Calculated properties

PW6B95-D3(BJ)//ωB97X-D3(BJ) gives the protonolysis reaction RuCl4(g) + N2H4(g) → Ru(NH2NH)Cl3(g) + HCl(g) (remark: the same calculation in ωB97M-V missed its lab check on activation energies; a ground state's spin is unsure; spin-contaminated) an activation enthalpy at 298 K relative to the separated reactants on the singlet surface of -57.7 kJ/mol.

optB88-vdW//rev-vdW-DF2 gives the reaction Mo(CH2CHCH2)Cp(CO)2(g) + 16/3 O3(g) → Mo(s) + 8 CO2(g) + 2 CO(g) + 5 H2(g) (remark: this method missed its lab check, putting depositions too far uphill) an electronic energy change of the reaction, ΔE of -37.41 eV, a reaction Gibbs energy at 200 °C with all gaseous species at partial pressures of 1 bar of -43.47 eV, a reaction Gibbs energy at 300 °C with all gaseous species at partial pressures of 1 bar of -44.59 eV and a reaction Gibbs energy at 400 °C with all gaseous species at partial pressures of 1 bar of -45.70 eV.

PBEsol on HSE06 geometries gives the complex formed by a S dopant on a P site and an O dopant on a P site in zinc-blende InP [F-43m] (charge +1, spin 1/2, about Cs symmetry, nucleus: In with 4 P at 2.55 to 2.58 Å, 7.05 Å from the atom with the most spin, mean of 2 alike) (remark: this charge is never the stable one; the isotropic part lacks core polarization) an isotropic hyperfine coupling constant a_iso for ¹¹⁵In of 71.4 MHz and a b(¹¹⁵In) (A∥ = a + 2b) of 2.47 MHz.

r2SCAN ΔSCF on r2SCAN+rVV10 geometries gives a surface O atom (bonded to Mo of the adsorbate; 2.1 Å above the adsorbate-free surface's top heavy atom) beside reacted MoF6 (split into F4MoO (with O from the slab, on O and Ti) and 2 × F (on Ti)) on clean rutile TiO2(110) surface (surface coverage 0.87 nm⁻²) (remark: its lab check passed, but had no case like this; other products may be lower) a BE(O 1s) relative to E_vac of the surface prior to adsorption (single-line experimental calibration) of 536.47 eV, a binding energy offset of the oxygen 1s photoemission peak from the substrate's own peak of 0.41 eV, an O 1s initial-state shift vs. the substrate line of -0.08 eV and a core-hole screening contribution to the O 1s BE shift relative to the substrate signal of 0.49 eV.

ωB97X-D3(BJ) gives gaseous WO2(OtBu)2 (name: bis(tert-butoxo)dioxotungsten) a zero-point energy E_ZP of 7.080 eV.

r2SCAN+rVV10//rev-vdW-DF2 gives the elementary step CH3OH(ad) → CH3O(ad) + H(ad) on acac-modified Ru(10-15) (ligand density 1.8 nm⁻²) (1.69 nm² cell, acac: acetylacetonate) (remark: the same calculation in rev-vdW-DF2 missed its lab check on clean surfaces' barriers; the barrier may be too high, as the path starts above the reactants' lowest state; any barrier to entering the layer is left out) a TS energy vs. gas-phase reactant of -0.34 eV.

PBE0-D3(BJ)//ωB97X-D3(BJ) predicts that the gas-phase reaction Ir(hfac)(CO)2 + CH3OH → Ir(CH3O)(CO)2 + Hhfac (Hhfac: hexafluoroacetylacetone (enol), hfac: hexafluoroacetylacetonate) (remark: the same calculation in ωB97M-V missed its lab check on transition metals' reaction enthalpies) has an enthalpy change of the reaction at 298 K of 140.0 kJ/mol.

LAK on r2SCAN geometries gives an O atom (bonded to 3 In and 1 Zn; 2.37 Å from the defect) at an O vacancy holding one H (charge -1; as H on metal; the missing O was bonded to 2 In, 1 Ga and 1 Zn; nearest metals Zn at 1.8 Å, Ga at 2.0 Å, In at 2.2 Å, In at 2.6 Å and In at 3.3 Å) in amorphous mixed oxide of indium, gallium and zinc in the atomic proportions 3:2:1 (remark: such values missed their lab check; a learned potential made the glass; it may ionize in a larger cell; metals trap two of the electrons, and in HSE06 such forms are almost never as stable as charge +1; includes a lasting rearrangement of the glass) a nuclear quadrupole coupling constant C_Q of ¹⁷O of -2.42 MHz.

one-shot HSE06 on r2SCAN+rVV10 orbitals and geometries predicts that a vacuum-separated Hf0.5Zr0.5O2 (-101) slab containing 8 cation layers and constructed from the monoclinic structure (space group P21/c) (cations ordered in alternating Hf and Zr planes, 5 H2O per surface, in-plane cell area 35 Å²) (remark: not checked against measurements; some molecules are loosely bound and turn easily; sensitive to the arrangement of H) has a change in ionization potential relative to the bare film (from the bulk VBM, averaged over both surfaces) of -0.71 eV.

r2SCAN+rVV10 gives the reaction Sr(TMEDA)* + 2 F* → Sr vacancy + SrF2(TMEDA)(g) (TMEDA = tetramethylethylenediamine) at a top Sr atom (originally bonded to 7 F) on SrF2(111) facet (surface unit cell of 1.29 nm²) (remark: not checked against measurements) a desorption energy of the volatile etch product of 6.24 eV.

PBEsol on HSE06 geometries gives a Hf dopant on an Al site in 2H-AlN (charge -1, spin 1, about Cs symmetry, nucleus: Al with 4 N at 1.87 to 1.91 Å, 5.35 Å from the atom with the most spin, mean of 2 alike) (remark: the ground state is unsure) a ²⁷Al quadrupolar coupling constant of 2.50 MHz and a local spin population from Voronoi analysis of 0.009 electrons.

HISS predicts that a Si dangling bond back-bonded to two O atoms and one Si atom near the SiO2/Si0.75Ge0.25(110) interface (Si0.75Ge0.25 strained to Si) (1.4 Å into the amorphous SiO2 from interface 1, total charge 0, reaction: Si-H + NH3 → Si-NH2 + H2) (remark: one path at one site in one model; an end point may not be fully relaxed; more than one step, with one saddle converged; the path dips below its start; not checked against measurements) has an E_TS − E_IS of 0.90 eV.

r2SCAN on HSE06 geometries gives the complex formed by a monovacancy and Si at a substitutional site in C [Fd-3m] (-1 charge state, S = 1/2, approximate C2h symmetry) a total spin population on the C atoms of 0.98 electrons and a total spin population on the Si atoms of 0.01 electrons.

r2SCAN+rVV10//rev-vdW-DF2 predicts that Ir(C2H4)2Cp adsorbed on Ir(111) precovered with 5.6 CO per nm² (1.61 nm² cell) (remark: the same calculation in rev-vdW-DF2 missed its lab check on clean surfaces) has a formation energy (against Ir(C2H4)2Cp(g)) of -1.24 eV and a coverage-induced change in adsorption energy from the clean surface (positive if weaker) of 0.16 eV.

HSE06+D3(BJ) gives an O vacancy near the interface of amorphous Al2O3 on monolayer WSe2 (interface 1, depth 2.1 Å into a-Al2O3, 3 aluminum neighbors) (remark: one site in one model; shallow levels aren't counted; a lower structure may be missing) a q_stable at E_F = E_V(monolayer WSe2) of 2 e and a most stable charge state for E_F at the CBM of single-layer WSe2 of 0.00 e.

DFT-HSE06 predicts that the complex formed by interstitial Si and Ge at a substitutional site in diamond cubic Si (total magnetic moment 1 μB for q = +1 and 0 μB for q = 0, metastable configuration at q = 0) (remark: one charge is never the lowest (negative U); it has rearranged away from the named sites; one vibration describes it poorly; such values missed their lab check) has a S (q = +1, from the q = 0 geometry) of 18, an effective phonon energy at charge +1, +1/0 configuration coordinate of 19 meV, a S (q = 0, from the q = +1 geometry) of 17, an effective phonon energy at charge 0, +1/0 configuration coordinate of 12 meV and a PL FWHM (0 K, electron capture, initial charge +1) of 0.09 eV.

harmonic transition-state theory on r2SCAN+rVV10//rev-vdW-DF2 predicts that Ta(CH3)(NH)Cl2* decomposition to Ta(CH3)Cl2* and NH* over the N-terminated (10-11) facet of epsilon-TaN (remark: the same calculation in rev-vdW-DF2 missed its lab check on barriers; the saddle has no imaginary mode on a rigid slab; the barrier may be far too high, as the path may not begin at the reactant's lowest pose) has a log10 k_fwd (s⁻¹) at 200 °C of 4.1, a log10 k_fwd (s⁻¹) at 300 °C of 5.5, a log10 k_fwd (s⁻¹) at 400 °C of 6.5 and a log10(k_rev/s⁻¹) at 300 °C, per site at unit coverages of 5.1.

DFT-HSE06 gives the Cr interstitial in zinc-blende GaAs (defect charge +1, spin magnetic moment 5 μ_B) a Cr–As distance to the 4 nearest As neighbors of 2.55 Å, a Cr–As stretching force constant for the 4 nearest As neighbors of 4.2 eV/Å², a Cr–Ga distance to the 6 nearest Ga neighbors of 2.89 Å and a Cr–Ga stretching force constant for the 6 nearest Ga neighbors of 1.2 eV/Å².

r2SCAN+rVV10 gives the band of the bend of OH bonded to Si (mixed with the Si-O stretch of OH bonded to Si; the higher in wavenumber of 2 such; 2 modes per cell) at the reacting site after the step Hf-O-H* + HfCl4 → Hf-O-HfCl3* + HCl (earlier: HfCl4 binds at O-H and loses Cl as HCl, then H2O replaces the grafted group's Cl with OH, releasing HCl (three times)) on α-cristobalite SiO2(101) with 4.9 single silanols per nm² (1.6 nm² cell) (remark: such values missed their lab check in r2SCAN+rVV10; the product may have lower forms) an intensity-weighted band center in the harmonic approximation of 929 cm^-1.

optB88-vdW//rev-vdW-DF2 predicts that the reaction SiH4* → SiH3* + H* on Si-terminated tetragonal MoSi2(112) precovered with 9.7 CO per nm² (1.24 nm² cell) (remark: the same calculation in rev-vdW-DF2 missed its lab check on clean surfaces' barriers; the layer has a lower arrangement that the search missed; the surface itself rearranges; may include a further rebuilding of the surface; the top lies below the separated reactants or products) has a TS energy vs. gas-phase reactant of 0.59 eV.

PBEsol on HSE06 geometries gives the complex formed by a Mg vacancy and a N dopant on an O site in rock-salt MgO (charge +1, spin 1, about Cs symmetry, nucleus: Mg with 6 O at 2.03 to 2.26 Å, 2.81 Å from the atom with the most spin, mean of 2 alike) (remark: the isotropic part lacks core polarization) an isotropic HFCC of magnesium-25 of -1.50 MHz and an anisotropic ²⁵Mg hyperfine coupling constant b (A∥ = a + 2b) of -0.29 MHz.

a collision-limit estimate on r2SCAN-D4//PBE0-D3(BJ) predicts that the gas-phase reaction Ni(CO)3(CNMe) → Ni(CO)3 + CNMe (CNMe: methyl isocyanide) (remark: not checked against measurements) has a common logarithm of an upper bound on the high-pressure-limit rate constant in s⁻¹ at 200 °C of 1.2.

r2SCAN+rVV10 predicts that the reaction Zr-O + CH3OH → Zr-OCH3 + H-O of one molecule with one Zr-O bond in non-crystalline ZrO2 (unreacted molecule adjacent to a 2.02 Å bond picked for a low-energy TS, target Zr 6-fold coordinated by O, leaving O 3-fold by Zr at 130° and 132° to the bond) (remark: a learned potential made the glass; other bonds change too) has a q_Bader(attacked Zr) of 2.65 e, a net Bader charge on the departing O of -1.33 e, a Bader effective charge of the O atom originating from the molecule of -1.26 e and a Bader charge of the transferred hydrogen of 0.64 e.

DFT-PBEsol gives diffusion of the interstitial H along the coincidence interface of IrAl(110) with O-terminated α-quartz SiO2(0001) (surface cell ratio 10:6, misorientation 0°, ε1 = 1.4% and ε2 = -0.6% in SiO2) (remark: the same calculation in r2SCAN missed its lab check; an idealized interface) an activation energy for migration along [001] of 1.25 eV, an activation energy for migration along [1-10] of 0.93 eV, a lowest-direction migration energy relative to bulk of 0.38 eV and a migration barrier in the easiest direction minus the bulk's, plus the segregation energy of -2.11 eV.

r2SCAN ΔSCF predicts that the complex formed by a Cl dopant on a C site and a B dopant on a C site in 4H-SiC (4H polytype, charge +2, on the C site with 4 Si at 1.88 to 1.90 Å and the C site with 4 Si at 1.89 Å, atom: Cl with 4 Si at 2.25 to 2.33 Å, part of the defect) (remark: such values missed their lab check, which had only other elements) has a Cl 2p BE shift referenced to the chlorine-on-carbon defect with charge +3 of -0.38 eV, an initial-state contribution to the Cl 2p core-level shift relative to substitutional Cl on the C site in charge state +3 of -0.38 eV and a final-state component of the Cl 2p CLS (vs. Cl_C with q = +3) of 0.00 eV.

DFT-r2SCAN predicts that Fe on Zn's site in ZnTe [F-43m] (neutral, 4 unpaired electrons) has a minimum principal value of the onsite force-constant tensor Φ_ii of the iron atom of 6.4 eV/Å², an intermediate principal on-site spring constant k_mid of iron of 6.4 eV/Å² and an on-site IFC of Fe (stiffest axis) of 6.5 eV/Å².

transition-state theory on PBEsol gives a single Mg adatom at a close-packed step on vicinal Ta(110) (remark: the same calculation in r2SCAN+rVV10 missed its lab check on barriers; only a scale, as the barrier is under 3 kT) a periphery-diffusion hopping rate per path along the foot of the step at 400 °C of 2e+11 s⁻¹.

PBEsol on r2SCAN geometries predicts that aluminum interstitial in amorphous W2N (seeded in the largest open-volume sites and relaxed, site-averaged) (remark: the same calculation in r2SCAN missed its lab check; a learned potential made the glass; other atoms move most in some hops; the glass settled further at some sites; an estimate, as the glass settled further at some sites; single hops understate the barrier to diffusion) has an E_sol(TS) of the lowest-barrier hop, ref. bulk Al of 1.52 eV.

ωB97M-V/C-PCM//B3LYP-D4 gives aqueous Ge-Si scission with NH2O⁻ as the etching species (GeH3-SiH3 cluster for SiGe) (microsolvated by 3 additional H2O, c(etchant) = 1 mol/L, direct path without an adduct) (remark: this method missed its lab check; no saddle was found, so a constrained structure stands in for it) a G_rel of the first TS (Ge-O forming, Ge-Si breaking) at 25 °C, referenced to the free reactants of 95.0 kJ/mol.

harmonic transition-state theory on rev-vdW-DF2 gives MoO2NBr* → MoO2Br* + N* on the Mo/N-terminated β-Mo2N(001) surface (remark: this method missed its lab check on barriers) a log10 k_fwd (s⁻¹) at 200 °C of 3.4, a log10 k_fwd (s⁻¹) at 300 °C of 5.1, a log10 k_fwd (s⁻¹) at 400 °C of 6.3 and a log10(k_rev/s⁻¹) at 300 °C, per site at unit coverages of 2.0.

RPBE at r2SCAN's lattice gives interstitial H in ZrSiO4 [I41/amd] (charge +1, C1 symmetry) a H-O bond distance at the defect site of 1.007 Å and a d(H···O) from the defect H to the closest acceptor it faces of 1.811 Å.

r2SCAN+rVV10 gives the etch step CF4(g) → CF3 (on 2 Ti) + F (on 1 Ti) (CF4 breaking its C-F bond) on clean TiN(100) (surface unit cell of 1.16 nm²) (remark: not checked against measurements) a forward activation barrier starting from the adsorbed reactant of 0.92 eV, an E_TS − E_separated reactants of 0.59 eV, a reverse barrier of 3.18 eV and an effective activation energy E_a,eff (largest uphill climb from any state to a later one) of 0.92 eV.